Simulation summary

CdSiCS (space group #156), uniaxial strain ∥ [0001]: -0.5%; SevenNet-0 (machine-learned potential); volume: 16.0 Å³/atom
titanium iridium oxide TiIr3O8 (space group #10), uniaxial strain ∥ [001]: +2%; SevenNet-0 (machine-learned potential); volume: 11.0 Å³/atom